{"compound": "Ag3Cu4O8", "space_group": "No. 2", "system": "double counting: following, bands: r2scan, kelvin: 600", "method": "r²SCAN+DMFT at 600 K, paramagnetic", "DMFT Sommerfeld coefficient per mole of formula units [mJ/(mol K²)]": 14.4, "largest single-axis instantaneous local moment from dynamical mean-field theory [Bohr magnetons]": 0.85}
{"compound": "Ag4Cu5O10", "space_group": "No. 2", "method": "r²SCAN+DMFT at 600 K, paramagnetic", "DMFT Sommerfeld coefficient per mole of formula units [mJ/(mol K²)]": 19.9, "largest single-axis instantaneous local moment from dynamical mean-field theory [Bohr magnetons]": 0.85}
{"compound": "AgCuO2", "space_group": "C2/m", "system": "double counting: following, bands: r2scan, kelvin: 600", "method": "r²SCAN+DMFT at 600 K, paramagnetic", "DMFT Sommerfeld coefficient per mole of formula units [mJ/(mol K²)]": 6.6}